First-principles data

Crystal  Space group  Functional  Result
PbZnSnTe$_3$  Imm2  MACE-MPA-0 (machine-learned potential)  mean atomic volume 30.7 Å^3/atom
Ta$_2$Mo$_2$GeSi  P4mm  GGA-PBEsol  calculated electronic band gap 0.00 eV